Simulation summary

Crystal	Symmetry	System	Method	Remark	Result
alpha-Al2O3	R-3c	C on Al's site next to interstitial O, charge -3, atom: O with 1 C at 1.25 Å and 2 Al at 1.93 to 2.02 Å, part of the defect	HSE06 ΔSCF on r2SCAN geometries	such values missed their lab check	O 1s XPS chemical shift relative to the defect-free host -0.55 eV
c-Si	-	N_Si–O_i, charge +1, Cs symmetry, atom: the defect's O, with 2 Si as neighbours	DFT-r2SCAN	-	Einstein wavenumber ν̃_E in the stiffest direction with the remaining atoms held fixed 981 cm-1; Einstein wavenumber along the intermediate principal axis (all other atoms fixed) 283 cm-1; Einstein-oscillator wavenumber ν̃_E for one atom vibrating along its axis of smallest force constant in an otherwise rigid lattice 181 cm-1